At the r²SCAN level, Ag16Cu7Rh(PO4)8 [P1] shows a volume per atom of 12.8 Å³ per atom.